[DFT-r2SCAN] FeInTeO6 (P-421m): maximum altermagnetic spin splitting = 0.54 eV, mean altermagnetic spin-splitting energy ⟨ΔE⟩ = 0.105 eV, stabilization energy of the best altermagnetic state over the best non-altermagnetic state = 0.0 meV per magnetic atom
[r2SCAN+U] NiTeO4 (Pnc2): maximum altermagnetic spin splitting = 0.22 eV, mean altermagnetic spin-splitting energy ⟨ΔE⟩ = 0.036 eV, stabilization energy of the best altermagnetic state over the best non-altermagnetic state = 1.5 meV per magnetic atom